Simulation summary

[rev-vdW-DF2] CHC(CF3)O adsorbate on Rh(211): minimum bond length from adsorbed-species carbon to surface rhodium = 2.01 angstrom, minimum bond length from adsorbed-species oxygen to surface rhodium = 2.00 angstrom, length of the C–H bond in the adsorbed state = 1.10 angstrom, longest C-C bond length in the adsorbate = 1.54 angstrom, length of the C–O bond in the adsorbed state = 1.32 angstrom, maximum C–F bond distance in the adsorbate = 1.36 angstrom